With r2SCAN+rVV10, we obtain for Sn3P4 [R-3m] a real part of the dielectric function at 633 nm of 12 and an ε_2 at 633 nm of 17.
Calculations on MnFeCoSb [F-43m] with DFT-r2SCAN yield a real part of the dielectric function at 633 nm of 18 and an ε_2 at 633 nm of 12.
Calculations on Hf2Cd [I4/mmm] with DFT-r2SCAN yield a real part of the dielectric function at 633 nm of -0.51 and an ε_2 at 633 nm of 26.
With DFT-r2SCAN, we obtain for ScCoPdIn [F-43m, #216] a real part of the dielectric function at 633 nm of 0.51 and an ε_2 at 633 nm of 14.
Calculations on Hf2TaPd [P4/mmm, #123] with DFT-r2SCAN yield a real part of the dielectric function at 633 nm of -9.8 and an ε_2 at 633 nm of 20.
With DFT-r2SCAN, we obtain for Y4SiTeS2 [P2/m, #10] a real part of the dielectric function at 633 nm of 3.3 and an ε_2 at 633 nm of 8.3.
With DFT-r2SCAN, we obtain for TiV4Fe5 [P4/mmm, #123] a real part of the dielectric function at 633 nm of 3.2 and an ε_2 at 633 nm of 17.
Calculations on Ni2TaAl [P6_3/mmc, #194] with DFT-r2SCAN yield a real part of the dielectric function at 633 nm of 21 and an ε_2 at 633 nm of 17.
Calculations on Ba2LaRhO6 [Fm-3m, #225] with DFT-r2SCAN yield a real part of the dielectric function at 633 nm of 3.9 and an ε_2 at 633 nm of 7.4.
Calculations on PdInSn [Fmmm, #69] with DFT-r2SCAN yield a real part of the dielectric function at 633 nm of -10 and an ε_2 at 633 nm of 24.
With DFT-r2SCAN, we obtain for BaRh2Ge2 [Fddd, #70] a real part of the dielectric function at 633 nm of 1.3 and an ε_2 at 633 nm of 12.
With DFT-r2SCAN, we obtain for TmS [Fm-3m] a real part of the dielectric function at 633 nm of -9.3 and an ε_2 at 633 nm of 2.0.
Calculations on CaLaPd2Zn2 [P-3m1, #164] with DFT-r2SCAN yield a real part of the dielectric function at 633 nm of -7.8 and an ε_2 at 633 nm of 12.
With DFT-r2SCAN, we obtain for BaMgIn2 [R-3m] a real part of the dielectric function at 633 nm of -5.3 and an ε_2 at 633 nm of 15.
Calculations on MgPd6Zn [P4/mmm, #123] with DFT-r2SCAN yield a real part of the dielectric function at 633 nm of -5.0 and an ε_2 at 633 nm of 17.
With r2SCAN+rVV10, we obtain for Sn4Te3Se [Cmmm, #65] a real part of the dielectric function at 633 nm of -15 and an ε_2 at 633 nm of 54.
With DFT-r2SCAN, we obtain for BaIr2Ge2 [Fddd, #70] a real part of the dielectric function at 633 nm of 6.6 and an ε_2 at 633 nm of 10.
With DFT-r2SCAN, we obtain for SrPtCu2 [Pmmn] a real part of the dielectric function at 633 nm of -4.1 and an ε_2 at 633 nm of 13.
With DFT-r2SCAN, we obtain for AuCdSb [F-43m, #216] a real part of the dielectric function at 633 nm of 10 and an ε_2 at 633 nm of 19.
Calculations on Gd2IrPb [P4/mmm, #123] with DFT-r2SCAN yield a real part of the dielectric function at 633 nm of -0.85 and an ε_2 at 633 nm of 21.
With DFT-r2SCAN, we obtain for ZrTaMo2 [Imm2, #44] a real part of the dielectric function at 633 nm of -0.78 and an ε_2 at 633 nm of 28.
With DFT-r2SCAN, we obtain for HgCd4O5 [I4/m, #87] a real part of the dielectric function at 633 nm of 7.5 and an ε_2 at 633 nm of 2.8.
Calculations on maldonite (Au2Bi) with DFT-r2SCAN yield a real part of the dielectric function at 633 nm of 5.5 and an ε_2 at 633 nm of 22.
Calculations on Pd8In2As [P4/mmm, #123] with DFT-r2SCAN yield a real part of the dielectric function at 633 nm of -12 and an ε_2 at 633 nm of 24.
With DFT-r2SCAN, we obtain for Hf4MoPd [P4/mmm, #123] a real part of the dielectric function at 633 nm of -0.13 and an ε_2 at 633 nm of 18.
Calculations on MgCu4ZnGa2 [P4/mmm, #123] with DFT-r2SCAN yield a real part of the dielectric function at 633 nm of 1.7 and an ε_2 at 633 nm of 26.
With DFT-r2SCAN, we obtain for Sc4Ru3Pt [R-3m, #166] a real part of the dielectric function at 633 nm of -0.89 and an ε_2 at 633 nm of 13.
Calculations on Y3Mg3IrCuAl [P-6, #174] with DFT-r2SCAN yield a real part of the dielectric function at 633 nm of -7.6 and an ε_2 at 633 nm of 20.
Calculations on Y2AgZn4Al3 [P-4m2, #115] with DFT-r2SCAN yield a real part of the dielectric function at 633 nm of -0.64 and an ε_2 at 633 nm of 17.
Calculations on MgNbPd2 [P4/mmm, #123] with DFT-r2SCAN yield a real part of the dielectric function at 633 nm of -9.2 and an ε_2 at 633 nm of 19.
With DFT-r2SCAN, we obtain for Sc2Zn16Al [R3m] a real part of the dielectric function at 633 nm of 3.1 and an ε_2 at 633 nm of 30.
With DFT-r2SCAN, we obtain for SrLa2Zn [P4/mmm, #123] a real part of the dielectric function at 633 nm of -5.9 and an ε_2 at 633 nm of 12.